Calculations on Al occupying Co sites at the coincidence-lattice interface of B20-structured CoSi(001) against N-terminated TiN(111) (one solute atom per 1.15 nm², matched at 6:15 surface cells, rotated by 0°, TiN strained by 1.5% and -2.4%) with RPBE (remark: the same calculation in r2SCAN missed its lab check; an idealized interface, with no sites tried inside the TiN; the host has moments that may be an artifact; the interface was relaxed in a higher electronic state) yield an effect of solute on work of separation, per solute atom, Rice-Wang (positive = cohesion-enhancing, negative = embrittling), CoSi-side fracture surface carrying the solute of 0.67 eV. Calculations on one He atom in amorphous GeO2 (at one cell's bottleneck, in a ring of 8 Ge and 8 O atoms, centred 2.24 Å from the nearest atom of the undisturbed glass, closest contact He to O 2.38 Å) with r2SCAN+rVV10 (remark: a learned potential made the glass) yield a hop distance over the barrier of 5.4 Å, a max net atomic shift over the hop (glass atoms only) of 0.1 Å, an activation energy for that single hop out of the shallower well (coarser computational settings) of 0.19 eV and an activation energy for that single hop out of the deeper well (coarser computational settings) of 0.20 eV. With r2SCAN ΔSCF on r2SCAN+rVV10 geometries, we obtain for a C atom (bonded to 3 H and C; C-C 1.52 Å) of intact adsorbed Hf(NEtMe)4 on α-cristobalite SiO2(101) with 4.9 F per nm² (coverage 0.61 per nm²) (remark: its lab check passed, but had no case like this) a BE(C 1s) relative to E_vac of the surface prior to adsorption (single-line experimental calibration) of 291.06 eV. Calculations on the reaction SiH2Cl2 → SiH2Cl* + Cl* (dissociative adsorption) on unpassivated Au(111) surface (1.16 nm² cell) with transition-state theory on r2SCAN+rVV10 (remark: this method missed its lab check on barriers; a lower path may exist) yield a log10(rate/s⁻¹) per free site from the gas at 1 Torr, 100 °C of -6.5, a log10(rate/s⁻¹) per free site from the gas at 1 Torr, 200 °C of -4.9, a log10(rate/s⁻¹) per free site from the gas at 1 Torr, 300 °C of -3.8, a log10(rate/s⁻¹) per free site from the gas at 1 Torr, 400 °C of -3.0, a log10 of the rate coefficient in s⁻¹ for crossing the barrier out of the adsorbed state at 100 °C of -2.1 and a log10 of the rate coefficient in s⁻¹ for crossing the barrier out of the adsorbed state at 200 °C of 0.8. Calculations on the gas-phase ligand exchange ReF6 + Zn(C2H5)2 → Re(C2H5)F5 + Zn(C2H5)F with CCSD(T)//ωB97X-D3(BJ) (remark: not checked against measurements; strong spin-orbit coupling is left out) yield a ΔH_rxn at 298 K of -52.6 kJ/mol. Calculations on Ir replacing C (IrC) in Ti2CN [I41/amd, No. 141] (an ordered alloy) with DFT (r2SCAN) (remark: not checked against measurements) yield an Ir impurity formation energy, referenced to bulk Ir and diamond of 6.03 eV. Calculations on a surface Zn atom (bonded to 3 O, and to O of the adsorbate; 1.4 Å below the adsorbate-free surface's top heavy atom) beside the adsorbed product of the step OH* + MeOH → OMe* + H2O on hydroxylated wurtzite ZnO(0001) with a bridging OH density of 5.6 × 10¹⁴ cm⁻² (coverage 0.92 per nm²) with r2SCAN+rVV10 (remark: the slab has an unscreened polarization field; the product may have lower forms) yield a minimum Zn–O bond length of 1.94 Å, a longest Zn-O bond distance of 1.95 Å and a distance from surface Zn to the bonded O atom of the adsorbate of 2.09 Å. Calculations on the gas-phase dissociation TiEt4⁺ (rearranged) → TiEt3 + C2H5⁺ with ωB97M-V//ωB97X-D3(BJ) (remark: not checked against measurements) yield a dissociation energy at 0 K of 3.01 eV.